Computed values

- Si0.37B0.49C0.14 glass (2.229 g/cc): r²SCAN+rVV10 (remark: a learned potential made the glass) E 155 GPa, bond length (mean) 1.952 Å, formation energy per atom 0.357 eV atom⁻¹, pressure P -6.1 GPa
- Si0.64C0.36 glass (2.618 g/cc): r²SCAN+rVV10 (remark: a learned potential made the glass) E 197 GPa, bond length (mean) 2.058 Å, formation energy per atom 0.249 eV atom⁻¹, pressure P -5.3 GPa
- H0.4C0.26Si0.2N0.14 glass (2.172 g/cc): r²SCAN+rVV10 (remark: a learned potential made the glass) E 136 GPa, mean coordination number 3.65, bond length (mean) 1.766 Å, formation energy per atom -0.263 eV atom⁻¹, pressure P 2.4 GPa
- C0.95H0.05 glass (3.084 g/cc): r²SCAN+rVV10 (remark: a learned potential made the glass) E 711 GPa, mean coordination number 3.69, bond length (mean) 1.520 Å, formation energy per atom 0.553 eV atom⁻¹, pressure P 12 GPa